Within r2SCAN+D3(BJ), ordered SnS₁.₂Se₀.₈ (space group P3m1, #156) is found to have a unit-cell parameter a of 3.726 Å and a unit cell dimension c of 30.30 Å.
PuRhGa (space group P31m, #157) was studied in DFT-PBEsol (remark: not the ground state), where its unit-cell parameter a equals 6.945 Å and its unit cell dimension c equals 3.932 Å.
Within DFT-PBEsol, a (100) slab of TiPt₃ (roughly 8 angstroms thick) is found to have a unit-cell parameter a of 3.878 Å, a b lattice parameter of 7.904 Å, a mean nearest-neighbour distance of 2.636 Å and a thickness d from the bottommost to the topmost atom of 5.850 Å.
S on the As site (SAs) in K₂Ca₂PAs (space group P4mm, #99) (substitution level 1/4) was studied in DFT-r2SCAN, where its unit-cell parameter a equals 5.103 Å, its unit cell dimension c equals 7.557 Å, its ⟨d_NN⟩ (dopant site, 5-fold coordination) equals 2.900 Å and its relative change in volume per atom equals 1.582 %.
Within DFT-HSE06, inverse trirutile Cr₂WO₆ (space group P4₂/mnm, #136) (remark: not the ground state) is found to have a unit-cell parameter a of 4.573 Å, a unit cell dimension c of 8.875 Å, a calculated density of 6.868 g/cm3, a mean nearest-neighbour distance of 1.919 Å and a shortest interatomic contact of 1.896 Å. When it is measured, a = 4.582, c = 8.87 Å (trirutile, powder) and the density is 6680 kg/m³.
BiSbTe₃ (space group C2/m, #12) was studied in DFT-PBEsol, where its unit-cell parameter a equals 19.21 Å, its b lattice parameter equals 4.333 Å, its unit cell dimension c equals 7.812 Å and its conventional unit cell angle β equals 97.49 deg.
NbWMo₂Se₈ (space group Imm2, #44) was studied in r2SCAN+rVV10, where its unit-cell parameter a equals 3.348 Å, its b lattice parameter equals 25.99 Å and its unit cell dimension c equals 5.795 Å.
Ta₂Pt₃S₂Se₈ (space group P-1, #2) was studied in r2SCAN+D3(BJ), where its unit-cell parameter a equals 3.583 Å, its b lattice parameter equals 8.366 Å and its unit cell dimension c equals 11.26 Å.